Calculated properties

crystal, case, theory, remark, XPS chemical shift of C 1s relative to carbon bonded to 3 H and N in gaseous tetrakis(dimethylamino)tin [eV], initial-state contribution to the C 1s core-level shift relative to C bonded to 3 H and N in gas-phase Sn(NMe2)4 [eV], final-state (screening) part of the C 1s shift (relative to C bonded to 3 H and N in gaseous Sn(NMe2)4) [eV]
α-cristobalite SiO2(101) with 4.9 single silanols per nm², "C atom (in C4H14N3Sn; bonded to 3 H and N; one of 4 alike) of the adsorbed product of the step O-Sn(NMe2)3* + NH3 → O-Sn(NH2)(NMe2)2* + HNMe2 (earlier: Sn(NMe2)4 binds at O-H and loses NMe2 as HNMe2), coverage 0.61 per nm²", r2SCAN ΔSCF on r2SCAN+rVV10 geometries, not checked against measurements; the product may have lower forms, 0.37, 0.90, -0.53